DFT results

compound & symmetry & system & functional & remark & result \\
\hline
WCo$_2$Pt & Cmcm & - & r2SCAN & doubtful: a missing or small moment may come from starting with too little spin, or none & formation energy 0.0 eV per atom \\
K3BiO4 & P-1 & neutral K vacancy (site 1 of 3), 32-atom cell & r2SCAN+D3(BJ) & doubtful & calculated widest gap near the Fermi level 1.056 eV \\
RhPd6Pt2 & Immm & - & v2-sregTM & - & density of states within about 0.4 eV of the Fermi level 1.703 states/eV per atom \\
FeIr2 & C2/m & (100) surface, 4.7 Å film & HSE12s & not the ground state; doubtful: it includes the strain energy of another functional's geometry & surface energy 2.9 J/m² \\
Mg$_3$Y$_3$CuZn$_2$ & P$\bar{6}$2m & (10$\bar{1}$0) surface, 19.2 Å slab & AM05 & - & work function 2.4 eV \\
Cs2PoAt6 & Fm-3m & (111) surface, 6.9 Å film & HSE06 & - & calculated band gap 2.1 eV \\
In$_2$NbVO$_8$ & I$\bar{4}$ & - & PBEsol & doubtful: the cell and its end members may not have kept one structure & energy of mixing from InVO4 and InNbO4 in the I41/a structure -2.240 meV/atom \\
scheelite-type YVO4 & I41/a & (101) surface, 4.6 Å film & HSE06 & - & mean distance to the nearest neighbour 1.777 Å; distance between the film's outermost nuclei 4.086 Å; shortest distance between two atoms 1.668 Å \\
Ba$_2$La$_2$SbAs & Cmcm & - & HSE06 & - & formation energy -1.0 eV per atom \\
Mn$_6$FeCo & P4/mmm & - & PBEsol+DMFT & - & largest lasting moment of a d shell in the paramagnet 0.708 μB; largest instantaneous moment of a d shell 2.166 μB \\
ordered Sc$_{0.5}$In$_{0.5}$N & P3m1 & (11$\bar{2}$0) surface, 7.1 Å slab & r2SCAN & - & surface energy 1.6 J/m² \\
Cu$_2$HgGeSTe$_3$ & Cm & (010) surface, 12.7 Å slab & PBEsol & - & electron affinity 4.7 eV \\
WSTe & - & As substituting for S in a sheet, 1 in 12 & PBEsol & doubtful & work function 5.0 eV \\
CaIn$_2$Te$_4$ & I422 & - & r2SCAN & - & volume 35 Å³ per atom \\
Mg$_3$VO$_4$ & Cmmm & - & RS-DDH & - & calculated widest gap near the Fermi level 3.576 eV; calculated gap between filled and empty levels 3.576 eV; largest spin moment on one atom 2.347 μB \\
HfTi$_2$C & Cmmm & (100) surface, 4.6 Å slab & PBEsol+DMFT & - & largest lasting moment of a d shell in the paramagnet 0.176 μB; largest instantaneous moment of a d shell 1.578 μB; mass enhancement of the quasiparticles 1.125 \\